First-principles data

Formula  Space group  Functional  Result
ScNiCu2  I-4m2, no. 119  DFT-r2SCAN  ħω_p (intraband, unscreened) 4.45 eV; position of the lowest plasmon resonance 12.98 eV; αs (opaque sample) 45 %; luminous transmittance of a 10 nm thick film 21 %; spectral extent of optical hyperbolicity 0.00 eV; average interband ε₂ between 800 and 2500 nm 20
hexagonal ZrRuAs  -  DFT-r2SCAN  ħω_p (intraband, unscreened) 2.81 eV; lowest principal unscreened plasma frequency 1.94 eV; position of the lowest plasmon resonance 21.04 eV; αs (opaque sample) 47 %; luminous transmittance of a 10 nm thick film 19 %; spectral extent of optical hyperbolicity 0.00 eV
ZrNb3B4  Pmm2, no. 25  DFT-r2SCAN  ħω_p (intraband, unscreened) 3.70 eV; lowest principal unscreened plasma frequency 2.81 eV; position of the lowest plasmon resonance 21.27 eV; αs (opaque sample) 46 %; luminous transmittance of a 10 nm thick film 26 %; spectral extent of optical hyperbolicity 0.00 eV
YNi4Sn6  I-42m, no. 121  DFT-r2SCAN  ħω_p (intraband, unscreened) 3.89 eV; lowest principal unscreened plasma frequency 3.30 eV; position of the lowest plasmon resonance 14.34 eV; αs (opaque sample) 40 %; luminous transmittance of a 10 nm thick film 21 %; spectral extent of optical hyperbolicity 0.00 eV
PtSn4  Ccce, no. 68  DFT-r2SCAN  ħω_p (intraband, unscreened) 3.82 eV; lowest principal unscreened plasma frequency 3.66 eV; position of the lowest plasmon resonance 14.56 eV; plasmonic quality factor −ε1/ε2 at 633 nm 0.21; αs (opaque sample) 32 %; luminous transmittance of a 10 nm thick film 12 %
PtCuAu2  R3m  DFT-r2SCAN  ħω_p (intraband, unscreened) 7.19 eV; lowest principal unscreened plasma frequency 6.26 eV; plasmonic quality factor −ε1/ε2 at 633 nm 0.75; αs (opaque sample) 28 %; luminous transmittance of a 10 nm thick film 30 %; spectral extent of optical hyperbolicity 0.00 eV
SrCa4Al5Sn  P-6m2, no. 187  DFT-r2SCAN  ħω_p (intraband, unscreened) 2.53 eV; lowest principal unscreened plasma frequency 2.48 eV; position of the lowest plasmon resonance 12.08 eV; αs (opaque sample) 44 %; luminous transmittance of a 10 nm thick film 21 %; spectral extent of optical hyperbolicity 0.00 eV
V5Ru6Pt  Immm, no. 71  DFT-r2SCAN  ħω_p (intraband, unscreened) 2.73 eV; lowest principal unscreened plasma frequency 2.24 eV; position of the lowest plasmon resonance 11.00 eV; αs (opaque sample) 34 %; luminous transmittance of a 10 nm thick film 8 %; spectral extent of optical hyperbolicity 0.00 eV
Sr3Pt4Al4  Cmcm, no. 63  DFT-r2SCAN  ħω_p (intraband, unscreened) 2.97 eV; lowest principal unscreened plasma frequency 2.65 eV; position of the lowest plasmon resonance 11.52 eV; plasmonic quality factor −ε1/ε2 at 633 nm 0.40; αs (opaque sample) 36 %; luminous transmittance of a 10 nm thick film 31 %
Sc2RuB6  Pbam  DFT-r2SCAN  ħω_p (intraband, unscreened) 1.91 eV; lowest principal unscreened plasma frequency 1.34 eV; position of the lowest plasmon resonance 21.86 eV; αs (opaque sample) 52 %; luminous transmittance of a 10 nm thick film 24 %; spectral extent of optical hyperbolicity 0.00 eV
HfNbAg  P4/nmm, no. 129  DFT-r2SCAN  ħω_p (intraband, unscreened) 4.90 eV; lowest principal unscreened plasma frequency 3.71 eV; position of the lowest plasmon resonance 11.45 eV; αs (opaque sample) 42 %; luminous transmittance of a 10 nm thick film 17 %; spectral extent of optical hyperbolicity 0.00 eV
Ce3Al  P21/m, no. 11  DFT-r2SCAN  ħω_p (intraband, unscreened) 1.72 eV; lowest principal unscreened plasma frequency 1.49 eV; position of the lowest plasmon resonance 12.15 eV; plasmonic quality factor −ε1/ε2 at 633 nm 0.18; αs (opaque sample) 36 %; luminous transmittance of a 10 nm thick film 17 %
TbCuGe  P63mc, no. 186  DFT-r2SCAN  ħω_p (intraband, unscreened) 2.55 eV; lowest principal unscreened plasma frequency 1.63 eV; position of the lowest plasmon resonance 14.94 eV; plasmonic quality factor −ε1/ε2 at 633 nm 0.33; αs (opaque sample) 47 %; luminous transmittance of a 10 nm thick film 32 %
LaMn2Al9  P6/mmm, no. 191  DFT-r2SCAN  ħω_p (intraband, unscreened) 2.54 eV; lowest principal unscreened plasma frequency 2.09 eV; position of the lowest plasmon resonance 14.99 eV; αs (opaque sample) 43 %; luminous transmittance of a 10 nm thick film 19 %; spectral extent of optical hyperbolicity 0.00 eV
Zr9Cu2P4  P4/mbm  DFT-r2SCAN  ħω_p (intraband, unscreened) 2.29 eV; lowest principal unscreened plasma frequency 1.90 eV; position of the lowest plasmon resonance 17.89 eV; αs (opaque sample) 47 %; luminous transmittance of a 10 nm thick film 28 %; spectral extent of optical hyperbolicity 0.00 eV
CrFe4Pd  F-43m, no. 216  DFT-r2SCAN  ħω_p (intraband, unscreened) 4.20 eV; position of the lowest plasmon resonance 9.61 eV; plasmonic quality factor −ε1/ε2 at 633 nm 0.10; αs (opaque sample) 38 %; luminous transmittance of a 10 nm thick film 20 %; average interband ε₂ between 800 and 2500 nm 48
Ba2MgAg6Ga  R-3m, no. 166  DFT-r2SCAN  ħω_p (intraband, unscreened) 3.42 eV; lowest principal unscreened plasma frequency 2.78 eV; position of the lowest plasmon resonance 7.73 eV; plasmonic quality factor −ε1/ε2 at 633 nm 1.0; αs (opaque sample) 33 %; luminous transmittance of a 10 nm thick film 43 %
SrZnIn  C2/m, no. 12  DFT-r2SCAN  ħω_p (intraband, unscreened) 3.72 eV; lowest principal unscreened plasma frequency 3.08 eV; position of the lowest plasmon resonance 10.90 eV; plasmonic quality factor −ε1/ε2 at 633 nm 0.19; αs (opaque sample) 42 %; luminous transmittance of a 10 nm thick film 23 %
ZrFeCo  Imma, no. 74  DFT-r2SCAN  ħω_p (intraband, unscreened) 3.53 eV; lowest principal unscreened plasma frequency 3.45 eV; position of the lowest plasmon resonance 17.05 eV; αs (opaque sample) 40 %; luminous transmittance of a 10 nm thick film 16 %; spectral extent of optical hyperbolicity 0.00 eV
LaPd4Ga2  P42/mnm  DFT-r2SCAN  ħω_p (intraband, unscreened) 3.96 eV; lowest principal unscreened plasma frequency 3.23 eV; plasmonic quality factor −ε1/ε2 at 633 nm 0.28; αs (opaque sample) 39 %; luminous transmittance of a 10 nm thick film 24 %; spectral extent of optical hyperbolicity 0.00 eV
La4AuC  C2/c  DFT-r2SCAN  ħω_p (intraband, unscreened) 2.07 eV; lowest principal unscreened plasma frequency 1.95 eV; position of the lowest plasmon resonance 11.23 eV; plasmonic quality factor −ε1/ε2 at 633 nm 0.23; αs (opaque sample) 41 %; luminous transmittance of a 10 nm thick film 31 %
BaAu2Sn2  I4/mmm, no. 139  DFT-r2SCAN  ħω_p (intraband, unscreened) 5.34 eV; position of the lowest plasmon resonance 10.56 eV; αs (opaque sample) 41 %; luminous transmittance of a 10 nm thick film 22 %; spectral extent of optical hyperbolicity 0.00 eV; average interband ε₂ between 800 and 2500 nm 16
Cs2YHg3F12  R-3m, no. 166  DFT-r2SCAN  ħω_p (intraband, unscreened) 1.32 eV; lowest principal unscreened plasma frequency 0.04 eV; position of the lowest plasmon resonance 1.25 eV; interband transition threshold 0.45 eV; transparency bandwidth above the plasmon resonance 4.05 eV; αs (opaque sample) 86 %
Rh2IrZn9  P-1, no. 2  DFT-r2SCAN  ħω_p (intraband, unscreened) 4.34 eV; lowest principal unscreened plasma frequency 3.93 eV; position of the lowest plasmon resonance 15.06 eV; plasmonic quality factor −ε1/ε2 at 633 nm 0.13; αs (opaque sample) 40 %; luminous transmittance of a 10 nm thick film 26 %